Computed values

splitting of surface-bound Al(N(CH₃)₂)Cl into adsorbed Al(N(CH₃)₂) and one chlorine adatom on an Al₃Ta(110) slab terminated by aluminum by rev-vdW-DF2 -> Al-Cl distance in the transition state (breaking bond) 3.46 Å, magnitude of the transition state's imaginary frequency (rigid slab) 59 cm-1, net Bader charge on the adsorbate in the transition state -1.04 e, zero-point correction to the forward barrier -0.02 eV
Al(CH₃)₂BrCl(a) → Al(CH₃)₂Br(a) + Cl(a) on Al₃Sc(111)-Al/Sc by rev-vdW-DF2 -> Al-Cl distance in the transition state (breaking bond) 2.60 Å, magnitude of the transition state's imaginary frequency (rigid slab) 52 cm-1, net Bader charge on the adsorbate in the transition state -0.85 e, zero-point correction to the forward barrier 0.00 eV
*Al(CH₃)Cl → *Al(CH₃) + *Cl on Al₃Ti(110) (Al-terminated) by rev-vdW-DF2 -> Al-Cl distance in the transition state (breaking bond) 3.30 Å, magnitude of the transition state's imaginary frequency (rigid slab) 55 cm-1, net Bader charge on the adsorbate in the transition state -0.83 e, zero-point correction to the forward barrier -0.01 eV
AlH(CH₃)Cl(a) → AlH(CH₃)(a) + Cl(a) on IrAl(110)-Al/Ir by rev-vdW-DF2 -> Al-Cl distance in the transition state (breaking bond) 2.75 Å, magnitude of the transition state's imaginary frequency (rigid slab) 89 cm-1, net Bader charge on the adsorbate in the transition state 0.42 e, zero-point correction to the forward barrier -0.01 eV
Cl transfer from adsorbed Al(N(CH₃)₂)3Cl to the Al-terminated RuAl(100) surface to leave adsorbed Al(N(CH₃)₂)3 by rev-vdW-DF2 -> Al-Cl distance in the transition state (breaking bond) 2.68 Å, magnitude of the transition state's imaginary frequency (rigid slab) 47 cm-1, net Bader charge on the adsorbate in the transition state -1.41 e, zero-point correction to the forward barrier -0.05 eV